O-doped 3C-SiC (F-43m, 7.6×10²⁰ cm⁻³, 1.56% of Si sites substituted), neutral dopants in a periodic supercell, undoped r2SCAN lattice parameters, C2v site symmetry, without SOC | LAK on r²SCAN geometries (remark: not checked against measurements) | O-projected weight of the conduction-band edge: 0.8 % | CB edge exchange splitting (minority spin minus majority spin): -0.007 eV